DFT results

cubic Y2O3 in Ia-3, Ge on Y's site next to interstitial O
functional: HSE
metastable ε(+/0) − Ev: 2.49 eV
metastable Ec − ε(+/0): 3.16 eV
metastable ε(2-/3-) − Ev: 3.66 eV
metastable Ec − ε(2-/3-): 2.00 eV

hafnium zirconate in Pc, monoclinic, Mg–Ti defect pair (MgHf–TiHf), an ordered alloy
functional: r²SCAN
remark: the host may rearrange around Mg_Hf–Ti_Hf(+1); the host may rearrange around Mg_Hf(+1); a lower state of Mg_Hf(+1) may be missing
complex binding energy ((Mg_Hf-Ti_Hf)⁺ formed from Mg_Hf⁺ + Ti_Hf⁰, energy cost of separating the pair): 0.41 eV